DFT results

Calculations on w-Al₀.₆₆₇Ga₀.₃₃₃N with a 180° domain wall on (101̄0) (zigzag inversion domain boundary (IDB*), single random configuration of 216 sites) with r2SCAN+rVV10 (remark: not checked against measurements) yield a wall energy of 292 mJ/m² and an average domain wall migration barrier per unit area for a one-step advance of a flat wall of 586 mJ/m². With transition-state theory on r2SCAN+rVV10, we obtain for Hf(NO3)4 adsorbed on amorphous SiO2 with 4.1 OH per nm² (1.45 nm² cell, gas at 10 Pa) (remark: not checked against measurements; one patch of a glass that a learned potential made; the slab has a lower form) a log10 θeq of the intact molecule at 250 °C, neglecting reactions of -2.4. With r2SCAN+rVV10, we obtain for HfO₂, polar orthorhombic Pca21 structure, O sublattice 3.12% vacant with no charge compensation (zero stress, Hf₃₂O₆₂ supercell, homogeneous switching via Pbcm with O atoms crossing the cation planes) a VTS per cation of 31.91 Å3 and a calculated energy band gap (at the transition state) of 2.07 eV. With PBE0-D3(BJ) on r2SCAN+rVV10 geometries, we obtain for one Ne atom in hydrogenated amorphous silicon carbide (SiC:H) with 42% H (modelled as Si40C44H60) (remark: not checked against measurements; the glass is a bond-switching model) a gas permeation barrier, taken as the maximum insertion energy along the easiest path through the glass with respect to the free gas (median of 5 supercells) of 0.89 eV and an activation energy for diffusion, from the most stable site to the top of the easiest path through the glass (median of 5 cells) of 0.92 eV.